With r²SCAN, we obtain for the (10-10) surface of Mn10Ge3Si3 (P-62m) a surface energy of 1.63 J m-2.
Calculations on the (001) Ca3Al3N5 surface (P-1, no. 2) (atoms: as cut) with r²SCAN yield a semilocal IP of 5.95 eV and an electron affinity χ from a semilocal functional of 2.75 eV.
Calculations on Ce2SbTe (P4/mmm, no. 123) with r²SCAN+rVV10 yield a cell volume per atom of 33.3 Å³ per atom.
With r²SCAN, we obtain for Gd3In5O12 (Ia-3d) a ρ of 7.33 g/cm^3, a signed distance to the hull of all other phases (positive above) of 82 meV atom⁻¹ and a cohesive energy per atom of 5.38 eV atom⁻¹.
Calculations on a neutral C vacancy in HfNb2C2 (R3m) with r²SCAN yield a M_tot(with vacancy) − M_tot(pristine) of 0.00 Bohr magnetons.
With r²SCAN, we obtain for the (211) Y2In3 surface (P4/mbm, no. 127) a surface energy of 0.95 J m-2.
Calculations on a neutral N vacancy in Ti3O3N2 (Cmcm) (N-rich) with r²SCAN yield a formation energy of 2.40 eV.
With DD-RSH-CAM, we obtain for C4N5S3 (P21/c, no. 14) a calculated Eg^dir − Eg (DD-RSH-CAM) of 0.01 eV.